Computed values

Mg4TaPN6 in Cm
functional: LAK
remark: doubtful
CBM effective mass: 1.24 m₀

Na3AgI3Br in Pm-3m
functional: DFT-PBEsol
CBM effective mass: 0.21 m₀

Cs2Li2SeTe in P4mm
functional: DFT-PBEsol
remark: doubtful: two programs disagree under PBEsol
CBM effective mass: 0.74 m₀

NaIrSe2 in P-3m1
functional: DFT-PBEsol
CBM effective mass: 0.28 m₀

NaGaSTe in Cc
functional: DFT-PBEsol
CBM effective mass: 0.23 m₀

ordered In0.5Al0.5S in Ima2
functional: DFT (LDA)
CBM effective mass: 0.30 m₀

Sr6S5Se in C2/m
functional: DFT-PBEsol
remark: doubtful
CBM effective mass: 0.40 m₀

MgCdZn2O4 in P3m1
functional: DFT-r2SCAN
CBM effective mass: 0.22 m₀

RbCs2TeH in P4/mmm
functional: DFT-r2SCAN
CBM effective mass: 0.43 m₀

BaSI in Immm
functional: MVS
CBM effective mass: 0.81 m₀

Au2SiS3 in Cmc21
functional: r2SCAN+D3(BJ)
CBM effective mass: 0.42 m₀

BaSb2B2O7 in R32
functional: DFT-r2SCAN
CBM effective mass: 0.66 m₀

Zn3Al2O6 in R3m
functional: DFT (LDA)
CBM effective mass: 0.29 m₀

BeZn2CdSeTe3 in Pm
functional: DFT-r2SCAN
CBM effective mass: 0.14 m₀

SrMg2H6 in P-31m
functional: HISS
CBM effective mass: 0.49 m₀

Ga4PAs2Sb in I-4
functional: mTASK
CBM effective mass: 0.09 m₀

Sc2GeO5 in Cmc21
functional: r2SCAN+rVV10
CBM effective mass: 0.66 m₀

Li2MgZnN2 in R3m
functional: WC
CBM effective mass: 0.19 m₀

titanium orthosilicate (TiSiO4) in I-4m2
functional: mTASK
remark: doubtful
CBM effective mass: 3.69 m₀

Cs2N3I in P4/mbm
functional: DFT-PBEsol
CBM effective mass: 0.63 m₀

AlPS4 in I-4
functional: DFT-r2SCAN
CBM effective mass: 0.84 m₀

SrTiP2O8 in P-3
functional: DFT-HSE06
CBM effective mass: 2.14 m₀

magnesium gallium selenide (MgGa2Se4) in P-42m
functional: DFT-PBEsol
CBM effective mass: 0.15 m₀

LiVCoAl in F-43m
functional: vdW-DF-cx
remark: doubtful: the gap is so narrow that the bands may be inverted
CBM effective mass: 0.49 m₀

ScBiSe2Cl2 in Cm
functional: rVV10
CBM effective mass: 0.71 m₀

Sc4GaAs5 in Imm2
functional: DFT-PBEsol
CBM effective mass: 1.52 m₀

ordered InBr0.6I0.4 in C2/m
functional: DFT-r2SCAN
CBM effective mass: 0.28 m₀

Au2HgSiSSe3 in Cm
functional: DFT-r2SCAN
CBM effective mass: 0.39 m₀

Ag2AlAsS4 in P1
functional: DFT-PBEsol
CBM effective mass: 0.46 m₀

NiCr2SnO6 in R3
functional: DFT-HSE06
remark: doubtful
CBM effective mass: 1.66 m₀

ordered In0.4Sc0.6N in R3m
functional: DFT-PBEsol
CBM effective mass: 0.24 m₀

NaBaSrO6I in F-43m
functional: DFT-r2SCAN
CBM effective mass: 0.50 m₀